First-principles data

Y$_5$AlS$_4$ [I4/m, tetragonal] was studied in r2SCAN, where its absorption cross section per unit volume of a small sphere in water from 400 to 700 nm equals 26 μm²/μm³ and its absorption cross section per unit volume of a small sphere in water from 700 to 1350 nm equals 10 μm²/μm³.
Ta$_5$Ga$_2$Ge [I4/mcm, tetragonal] was studied in r2SCAN, where its absorption cross section per unit volume of a small sphere in water from 400 to 700 nm equals 13 μm²/μm³ and its absorption cross section per unit volume of a small sphere in water from 700 to 1350 nm equals 4.7 μm²/μm³.